O dangling bond (backed by one Si) with added H near the interface of SiO2 on 3C-SiC(001), z = 3.6 Å into amorphous SiO$_{2}$, with z = 0 at interface 1 by HSE06 hybrid DFT (remark: one site in one model; its depth differs with its charge; a lower structure may be missing; this method missed its lab check) -> binding energy (positive if bound) relative to interstitial H 4.9 Å into the amorphous SiO2 (Fermi level at the CBM of 3C-SiC) 3.98 eV